r2SCAN+U gives AgVF7 [P21] a crystal density of 3.56 g/cm^3, an energy above the convex hull of competing phases of 37 meV per atom and an electronic DOS g(E_F) of 0.26 per eV per atom.
r²SCAN predicts that Sr₃CoMnO₇ [I4mm] has a crystal density of 5.56 g/cm^3, an energy above the convex hull of competing phases of 53 meV per atom, a cohesive energy (E_coh) of 5.18 eV atom⁻¹ and an electronic DOS g(E_F) of 0.33 per eV per atom.
GGA-PBE gives PtSnI₆ [R3] a crystal density of 5.16 g/cm^3, an energy above the convex hull of competing phases of 19 meV per atom and a cohesive energy (E_coh) of 2.35 eV atom⁻¹.
r2SCAN+rVV10 predicts that AcHgN [C2/m] has a crystal density of 10.43 g/cm^3, an energy above the convex hull of competing phases of 135 meV per atom, a cohesive energy (E_coh) of 3.89 eV atom⁻¹ and an electronic DOS g(E_F) of 0.51 per eV per atom.
r²SCAN gives KCdAs [P4/nmm] a crystal density of 4.54 g/cm^3, an energy above the convex hull of competing phases of -102 meV per atom and a cohesive energy (E_coh) of 2.16 eV atom⁻¹.
r²SCAN gives LiGdMg4Cu2 [Immm] a crystal density of 4.04 g/cm^3, an energy above the convex hull of competing phases of 46 meV per atom, a cohesive energy (E_coh) of 2.60 eV atom⁻¹ and an electronic DOS g(E_F) of 0.53 per eV per atom.
r2SCAN+rVV10 gives MgHgTe₂ [I-42d] a crystal density of 5.86 g/cm^3, an energy above the convex hull of competing phases of 15 meV per atom and a cohesive energy (E_coh) of 2.47 eV atom⁻¹.
r²SCAN predicts that KRhO₃ [Pm-3m] has a crystal density of 5.25 g/cm^3, an energy above the convex hull of competing phases of 176 meV per atom, a cohesive energy (E_coh) of 3.93 eV atom⁻¹ and an electronic DOS g(E_F) of 0.28 per eV per atom.
r²SCAN gives SrPt₃Al₂ [P6/mmm] a crystal density of 11.03 g/cm^3, a cohesive energy (E_coh) of 5.44 eV atom⁻¹ and an electronic DOS g(E_F) of 0.22 per eV per atom.
r2SCAN+rVV10 gives HgB₂S₄ [Ama2] a crystal density of 4.97 g/cm^3, an energy above the convex hull of competing phases of 108 meV per atom and a cohesive energy (E_coh) of 3.97 eV atom⁻¹.
r2SCAN+rVV10 gives RhTeI [P6₃mc] a crystal density of 7.13 g/cm^3 and a cohesive energy (E_coh) of 3.66 eV atom⁻¹.
r2SCAN+U gives Li₂VO(PO₄) [C2/c] a crystal density of 3.19 g/cm^3 and an energy above the convex hull of competing phases of 81 meV per atom.
r²SCAN gives FeSbAs [Pmn2₁] (NSP calculation) a crystal density of 8.04 g/cm^3 and a cohesive energy (E_coh) of 3.33 eV atom⁻¹.
r²SCAN predicts that BaMgGe [P4/nmm] has a crystal density of 4.51 g/cm^3, an energy above the convex hull of competing phases of -117 meV per atom, a cohesive energy (E_coh) of 3.19 eV atom⁻¹ and an electronic DOS g(E_F) of 0.08 per eV per atom. Experiment gives it a density of 4.56 g/cm³ (anti-PbFCl type, from cell volume, X-ray).
r²SCAN predicts that Na₄NiO₄ [Cmcm] has a crystal density of 2.90 g/cm^3, an energy above the convex hull of competing phases of 112 meV per atom and a cohesive energy (E_coh) of 3.52 eV atom⁻¹.
r2SCAN+U predicts that Mn(BF4)F [C2/c] has a crystal density of 2.73 g/cm^3.
GGA-PBE predicts that ZrOsSi [Pnma] has a crystal density of 10.49 g/cm^3, an energy above the convex hull of competing phases of 17 meV per atom, a cohesive energy (E_coh) of 7.22 eV atom⁻¹ and an electronic DOS g(E_F) of 0.24 per eV per atom.
r²SCAN gives SrMn2O4 [P21/m] a crystal density of 4.69 g/cm^3, an energy above the convex hull of competing phases of 17 meV per atom and a cohesive energy (E_coh) of 5.24 eV atom⁻¹.
r²SCAN gives rubidium auride oxide (Rb₃AuO) [Cmcm] (NSP calculation) a crystal density of 4.84 g/cm^3 and a cohesive energy (E_coh) of 2.46 eV atom⁻¹.
r²SCAN gives sodium ferrate(IV) (Na₄FeO₄) [P-1] a crystal density of 2.98 g/cm^3, an energy above the convex hull of competing phases of -35 meV per atom and a cohesive energy (E_coh) of 3.89 eV atom⁻¹.
r²SCAN predicts that LiPd₂Cu [P4/mmm] has a crystal density of 8.99 g/cm^3, an energy above the convex hull of competing phases of -20 meV per atom, a cohesive energy (E_coh) of 3.72 eV atom⁻¹ and an electronic DOS g(E_F) of 0.28 per eV per atom.
r2SCAN+rVV10 predicts that CmHBr₂ [P6₃/mmc] has a crystal density of 7.31 g/cm^3, an energy above the convex hull of competing phases of -54 meV per atom and a cohesive energy (E_coh) of 4.02 eV atom⁻¹.
r²SCAN gives K₂BaTe₂ [P-3m1] a crystal density of 3.56 g/cm^3, an energy above the convex hull of competing phases of 47 meV per atom and a cohesive energy (E_coh) of 3.19 eV atom⁻¹.
r²SCAN predicts that cubic potassium copper fluoride has a crystal density of 4.12 g/cm^3, an energy above the convex hull of competing phases of 21 meV per atom and a cohesive energy (E_coh) of 3.85 eV atom⁻¹.